First-principles data

r2SCAN+DMFT at 600 K with no U on the anions gives Nb6O11V3 (P1, no. 1) a photon energy at which an insulator's absorption reaches 5 per μm by DMFT of 1.4 eV, a solar absorptance of an insulator's 200 nm film by DMFT of 70 %, an absorption coefficient at 633 nm by DMFT of 18.2 per μm and a reflectance at 633 nm by DMFT of 37 %.